Relaxed structures from a DFT study of these cases, among others:
- the reaction HCl(g) → HCl(surface, split or whole) on β-Si3N4(0001) with 6.0 NH2 and 6.0 NH per nm², after adsorbing 0.7 HCl per nm²
- the removal of one surface atom as NH3(g) on β-Si3N4(0001) with 6.0 NH2 and 6.0 NH per nm², after adsorbing 0.7 HCl per nm²
- the reaction HCl(g) → HCl(surface, split or whole) on β-Si3N4(0001) with 6.0 NH2 and 6.0 NH per nm², after adsorbing 1.3 HCl per nm²
- the removal of one surface atom as NH3(g) on β-Si3N4(0001) with 6.0 NH2 and 6.0 NH per nm², after adsorbing 1.3 HCl per nm²
- the reaction HCl(g) → HCl(surface, split or whole) on β-Si3N4(0001) with 6.0 NH2 and 6.0 NH per nm², after adsorbing 2.7 HCl per nm²
- the removal of one surface atom as NH3(g) on β-Si3N4(0001) with 6.0 NH2 and 6.0 NH per nm², after adsorbing 2.7 HCl per nm²
- the reaction HCl(g) → HCl(surface, split or whole) on β-Si3N4(0001) with 6.0 NH2 and 6.0 NH per nm², after adsorbing 4.0 HCl per nm²
- the removal of one surface atom as SiCl4(g) on β-Si3N4(0001) with 6.0 NH2 and 6.0 NH per nm², after adsorbing 4.0 HCl per nm²

They can include metastable forms and reference structures, such as a clean host or a free molecule. Learned potentials proposed many of the starting structures, and made any amorphous part.

The surface at one coverage (Cl8H53N69Si45), relaxed in r2SCAN+rVV10 with the first 60 atoms held:
175
Lattice="13.1581 0 0 -6.5791 11.3953 0 0 0 29" pbc="T T F"
H 10.907 0.976 2
H 6.859 1.361 2
H 1.971 1.461 2
H 4.328 4.775 2
H 0.28 5.159 2
H 8.55 5.26 2
H -2.251 8.573 2
H 6.859 8.958 2
H 1.971 9.058 2
H 4.546 1.866 2.36
H -0.657 2.727 2.36
H 9.269 3.005 2.359
H -2.033 5.664 2.36
H 5.922 6.525 2.36
H 2.689 6.803 2.359
H 4.546 9.463 2.36
H -0.657 10.323 2.36
H -3.89 10.602 2.359
N 8.772 0 3.197
Si 10.487 0.212 3.197
Si 7.731 1.379 3.197
Si 1.52 2.207 3.197
N -0.203 2.392 3.197
N 4.609 2.426 3.197
N 8.752 2.779 3.197
N 2.193 3.798 3.197
Si 3.908 4.011 3.197
Si 1.152 5.177 3.197
Si 8.099 6.006 3.197
N -1.97 6.225 3.197
N 6.376 6.191 3.197
N 2.173 6.577 3.197
N -4.386 7.597 3.197
Si -2.672 7.809 3.197
Si 7.731 8.975 3.197
Si 1.52 9.804 3.197
N -0.203 9.989 3.197
N 4.609 10.023 3.197
N -4.406 10.375 3.197
N 4.386 0 4.649
N 10.985 1.02 4.649
N 1.97 1.372 4.649
N 6.783 1.406 4.649
Si 5.059 1.591 4.649
Si -1.152 2.42 4.649
Si 9.251 3.586 4.649
N -2.193 3.799 4.649
N 4.406 4.818 4.649
N 0.203 5.205 4.649
N 8.549 5.171 4.649
Si -1.52 5.389 4.649
Si 5.427 6.218 4.649
Si 2.672 7.384 4.649
N 4.386 7.597 4.649
N -2.173 8.617 4.649
N 1.97 8.969 4.649
N 6.782 9.003 4.649
Si 5.059 9.188 4.649
Si -1.152 10.017 4.649
Si -3.908 11.183 4.649
N 8.776 0 6.101
Si 10.491 0.199 6.092
Si 7.742 1.384 6.087
Si 1.506 2.216 6.09
N -0.219 2.392 6.088
N 4.615 2.414 6.097
N 8.753 2.792 6.102
N 2.193 3.798 6.121
Si 3.913 4.004 6.107
Si 1.16 5.192 6.108
Si 8.084 6.01 6.103
N -1.951 6.216 6.099
N 6.358 6.188 6.101
N 2.188 6.59 6.104
N -4.383 7.599 6.105
Si -2.664 7.796 6.097
Si 7.74 8.98 6.098
Si 1.516 9.801 6.102
N -0.212 9.993 6.091
N 4.626 10.012 6.105
N -4.41 10.392 6.099
N 10.982 1.021 7.544
N 6.789 1.386 7.538
Si -1.183 2.433 7.533
Si -1.161 10.018 7.543
N 4.371 -0.001 7.622
N 1.947 1.383 7.557
Si 5.068 1.579 7.551
Si 9.228 3.625 7.559
N 10.947 3.81 7.635
N 4.401 4.789 7.569
N 0.23 5.198 7.561
N 8.537 5.196 7.553
Si -1.485 5.384 7.559
Si 5.418 6.189 7.572
Si 2.671 7.4 7.575
N -2.17 8.612 7.552
N 1.986 8.987 7.551
N 6.806 9.006 7.567
Si 5.082 9.168 7.559
Si -3.917 11.202 7.553
N 4.397 7.588 7.651
Si 7.77 1.335 8.944
N 4.592 2.429 8.947
N -0.187 2.453 8.903
N 8.681 2.757 8.936
N 6.435 6.193 8.946
N -1.977 6.256 8.939
N -0.143 10.072 8.896
N 4.604 10.061 8.934
Si 10.49 0.2 8.971
Si 1.484 2.266 8.954
Si 8.13 6.005 9.043
N 2.158 6.537 8.952
Si -2.671 7.794 8.985
Si 7.772 8.955 8.996
Si 1.532 9.805 9.024
N -4.418 10.358 8.961
N 2.233 11.39 9.048
Si 3.916 3.998 9.051
Si 1.139 5.177 9.061
N -4.363 7.6 9.072
N 2.201 3.791 9.174
H -0.558 3.05 9.639
H -2.235 5.648 9.712
H -3.734 10.413 9.715
H 4.429 1.836 9.761
H 9.132 3.077 9.786
H 6 6.624 9.755
H 2.588 6.835 9.827
H 4.673 9.549 9.805
H -0.641 10.116 9.778
H 1.093 0.477 10.455
N 1.648 1.332 10.511
N 4.472 4.639 10.54
N 0.182 5.069 10.461
N 8.699 5.237 10.458
N 6.975 1.237 10.576
H 5.482 4.696 10.619
N 1.747 9.13 10.561
H 5.967 0.999 10.686
H 2.601 1.043 10.842
Cl 11.029 1.06 10.801
H -0.48 5.76 10.78
H 1.181 8.324 10.788
Cl -2.154 8.708 10.753
Cl 6.76 8.969 10.814
H 4.072 5.501 10.932
H 8.121 4.57 10.963
H 2.631 9.02 11.041
H 7.455 0.481 11.073
H 9.132 5.845 11.148
H 7.106 2.084 11.195
H 0.523 4.508 11.235
H 1.264 1.909 11.293
Cl 4.287 0.474 11.692
H 4.156 3.809 12.043
Cl 3.426 7.041 12.271
H 4.305 2.336 12.833
H 11.014 2.698 12.842
Cl 7.331 3.316 12.757
Cl -2.058 6.128 12.861
N 4.042 3.323 12.983
Cl 0.804 2.998 13.092
H 1.676 6.503 13.128
H 9.403 3.181 13.162
H -2.462 4.315 13.244
H 3.052 3.354 13.268
H -0.072 6.331 13.338
N 10.413 3.291 13.411
H 4.674 3.757 13.649
H 0.942 5.055 13.634
N 0.885 6.091 13.692
H 10.557 3.056 14.387
H 0.97 6.392 14.657
